cubic perovskite monostrontium ruthenate, pressurized to 6 GPa
functional: PBE
remark: not the ground state
unit-cell edge length a: 3.926 Å
volumetric mass density: 6.497 g/cc
avg. NN distance r_NN: 2.125 Å
minimum first-shell coordination distance d_min of Sr: 2.776 Å
maximum distance from Sr to its first-shell neighbors: 2.776 Å
volume change: -3.468 %
experimental value: SrRuO3 (orthorhombic perovskite, Pnma) at ambient pressure: density = 6518 kg/m³

HgPbSeTe (Pmm2)
functional: revTPSS
mean atomic volume: 38.0 A^3/atom

AuLi₃ (Fm3̄m)
functional: WC
computed VBM–CBM gap: 0.00 eV

SnO (Pmn21)
functional: HSE06@PBE
computed VBM–CBM gap: 2.20 eV
experimental value: SnO (P4/nmm): band gap = 0.7 eV (indirect, approximate)